Computed values

C54-TiSi₂, Al substituting for Ti
functional: PBEsol
remark: not checked against measurements
relaxation volume: 1.5 Å³
slope of the formation energy with tensile biaxial strain in the (001) plane: 7 meV/%
slope of the formation energy with tensile strain under uniaxial stress along [100]: 20 meV/%

beta-Si₃N₄, Pt substituting for Si, in its lowest form at each charge
functional: DD-r2SCAN
remark: not checked against measurements
relaxation volume (charge +1, Fermi level at the valence band top): 5.7 Å³
relaxation volume (charge +1, Fermi level at the conduction band bottom): 8.0 Å³

wurtzite AlN, Li substituting for Al adjacent to Ti substituting for Al, in its lowest form at each charge
functional: r2SCAN
remark: not checked against measurements
relaxation volume (charge -2, Fermi level at the valence band top): 7.8 Å³
relaxation volume (charge -2, Fermi level at the conduction band bottom): -5.7 Å³
slope of the formation energy with tensile biaxial strain in the (001) plane (charge -2, Fermi level at the valence band top): -468 meV/%
slope of the formation energy with tensile strain under uniaxial stress along [100] (charge -2, Fermi level at the valence band top, minimum over orientations): -168 meV/%
slope of the formation energy with tensile strain under uniaxial stress along [100] (charge -2, Fermi level at the valence band top, maximum over orientations): -166 meV/%

MgO in Fm-3m, Mn on Mg's site, in its lowest form at each charge
functional: r2SCAN
remark: not checked against measurements
relaxation volume (charge +2, Fermi level at the valence band top): 0.7 Å³
relaxation volume (charge +2, Fermi level at the conduction band bottom): 20.3 Å³

HfO2 in Pca21, interstitial H next to interstitial O, in its lowest form at each charge
functional: DD-r2SCAN
remark: not checked against measurements
relaxation volume (charge -3, Fermi level at the valence band top): 11.4 Å³
relaxation volume (charge -3, Fermi level at the conduction band bottom): 6.0 Å³
slope of the formation energy with tensile biaxial strain in the (001) plane (charge -3, Fermi level at the valence band top): -108 meV/%
slope of the formation energy with tensile strain under uniaxial stress along [100] (charge -3, Fermi level at the valence band top): 52 meV/%

α-Al2O3 in R-3c, interstitial Pt, in its lowest form at each charge
functional: HSE06
remark: not checked against measurements
relaxation volume (charge 0): 24.7 Å³
slope of the formation energy with tensile biaxial strain in the (001) plane (charge 0): -498 meV/%
slope of the formation energy with tensile strain under uniaxial stress along [100] (charge 0, minimum over orientations): -190 meV/%
slope of the formation energy with tensile strain under uniaxial stress along [100] (charge 0, maximum over orientations): -165 meV/%

bcc Mo, Ga at a substitutional site adjacent to a lattice vacancy, in the lowest form on its migration path
functional: r2SCAN
remark: the same calculation in PBEsol missed its lab check
relaxation volume: -6.8 Å³

W₅Si₃ in I4/mcm, Si vacancy, site of multiplicity 8 and symmetry m.2m
functional: r2SCAN
relaxation volume (128-site supercell): -4.6 Å³